Simulation summary

Formula	Space group	Theory	Result
Mg₈PdZn₂	C2/m	r2SCAN	V/N 19.4 Å³/atom
C17H13FO2	P-1	r2SCAN+rVV10	bandgap pressure coefficient αP -119 meV/GPa; computed ∂Eg/∂(ln V) 1.49 eV; computed slope of the minimum direct gap vs. ln(V/V0) 1.24 eV; bulk modulus 12.5 GPa